| Compound | Symmetry | Theory | Result |
|---|---|---|---|
| Cu2AlTe3 | Cc | r2SCAN+rVV10 | mean Cu Bader volume 16.5 Å^3; mean Al Bader volume 8.8 Å^3; mean Te Bader volume 38.5 Å^3 |
| K3Mg2H7 | I4/mmm | DFT-r2SCAN | mean K Bader volume 20.6 Å^3; mean Mg Bader volume 6.1 Å^3; mean H Bader volume 14.0 Å^3 |
| Sr2MgAg2 | C2/m | DFT-r2SCAN | mean Sr Bader volume 23.9 Å^3; mean Mg Bader volume 13.7 Å^3; mean Ag Bader volume 44.0 Å^3 |
| C14H10ClN3O3S | P-1 | r2SCAN+rVV10 | mean C Bader volume 9.9 Å^3; mean H Bader volume 5.5 Å^3; mean O Bader volume 16.4 Å^3; mean N Bader volume 11.4 Å^3; mean S Bader volume 29.9 Å^3; mean Cl Bader volume 29.6 Å^3 |
| C13H14N2O6S | P-1 | r2SCAN+rVV10 | mean C Bader volume 9.7 Å^3; mean H Bader volume 4.2 Å^3; mean O Bader volume 16.6 Å^3; mean N Bader volume 12.9 Å^3; mean S Bader volume 5.1 Å^3 |
| Ca2YHfP4 | P2/m | DFT-r2SCAN | mean Ca Bader volume 13.5 Å^3; mean Y Bader volume 14.6 Å^3; mean Hf Bader volume 13.8 Å^3; mean P Bader volume 30.9 Å^3 |
| Mg2CuAg5 | Pbam | DFT-r2SCAN | mean Mg Bader volume 6.0 Å^3; mean Cu Bader volume 16.4 Å^3; mean Ag Bader volume 21.1 Å^3 |
| Li2HfS3 | C2/m | DFT-r2SCAN | mean Li Bader volume 3.7 Å^3; mean Hf Bader volume 12.0 Å^3; mean S Bader volume 29.1 Å^3 |
| V4AuC2As | P-6m2 | DFT-r2SCAN | mean V Bader volume 8.8 Å^3; mean Au Bader volume 21.7 Å^3; mean C Bader volume 11.1 Å^3; mean As Bader volume 17.9 Å^3 |
| Ca2MoN3 | C2/c | DFT-r2SCAN | mean Ca Bader volume 12.5 Å^3; mean Mo Bader volume 12.8 Å^3; mean N Bader volume 16.4 Å^3 |
| NbCrIr6 | P-6m2 | DFT-r2SCAN | mean Nb Bader volume 10.8 Å^3; mean Cr Bader volume 9.0 Å^3; mean Ir Bader volume 15.8 Å^3 |
| La2Rh4ZnSb3 | P-4m2 | DFT-r2SCAN | mean La Bader volume 22.1 Å^3; mean Rh Bader volume 21.1 Å^3; mean Zn Bader volume 14.5 Å^3; mean Sb Bader volume 22.1 Å^3 |